Simulation summary

Compound, Functional, Site-resolved magnetic moment (Cr) [μ_B], Site-resolved magnetic moment (Re) [μ_B]
double perovskite Ca2CrReO6, r²SCAN+U, 2.29, -0.84